First-principles data

crystal & symmetry & case & functional & remark & mean atomic volume [Å³/atom] \\
\hline
LuAlB2O6 & R-3 & +1.6% biaxial strain in the (0001) plane & MACE-MPA-0 (machine-learned potential) & - & 9.7 \\
Au3Pd4 & I4/mmm, No. 139 & - & r2SCAN & - & 16.2 \\
HfPtGe & Pnma, No. 62 & under biaxial strain of +1.5% in the (010) plane & HSE06 & - & 17.0 \\
BaFe2Ga5 & Immm, No. 71 & - & HSE06 & - & 20.0 \\
AgZnNbO4 & I-4 & -0.75% biaxial strain in the (001) plane & SG4 & - & 16.2 \\
InAl4P4N & Imm2 & - & r2SCAN & - & 19.1 \\
Ga3InN2As2 & Pm, No. 6 & - & MACE-MPA-0 (machine-learned potential) & - & 17.9 \\
MnCu2B4 & Immm, No. 71 & - & MACE-MPA-0 (machine-learned potential) & doubtful: it relaxed to a cell whose proportions differ from the given one's by over 8% & 8.3 \\